## cubic boron phosphide, substitutional As on the B site, +1 charge state with 1 unpaired e⁻
DFT-r2SCAN results
shortest As–P interatomic distance: 2.25 Å
radial force constant of the shortest As–P pair: 11.8 eV/Å²
distance from As to each of its 2nd to 4th closest P neighbours: 2.26 Å
As–P stretching force constant for the 2nd to 4th nearest P atoms: 9.9 eV/Å²

## zinc-blende gallium phosphide, substitutional As on the Ga site, q = +2
DFT-r2SCAN results
interatomic separation r(As-P) for the 4 P atoms closest to As: 2.36 Å
longitudinal force constant ΦL(As–P) for the 4 P atoms nearest to As: 5.6 eV/Å²

## zinc-blende AlP (space group F-43m), As on Al's site, charge +2
DFT-r2SCAN results
interatomic separation r(As-P) for the 4 P atoms closest to As: 2.36 Å
longitudinal force constant ΦL(As–P) for the 4 P atoms nearest to As: 5.6 eV/Å²